Cu2Mn5O12 (P-1)
functional: PBE
magnetic moment per atom: 0.2 μ_B/atom